- tetragonal MoSi2 [I4/mmm], brittle cleavage along a (001) sheet of Ru solutes occupying Mo lattice sites, C11b-type structure, Ru coverage 2.44 nm⁻² (1 per 4 in-plane primitive cells), neutral supercell, cut across a 1.33 Å interplanar gap, both faces Si-terminated: r2SCAN cleavage stress σ at an opening of 2.2 Å (unrelaxed) 4.42 GPa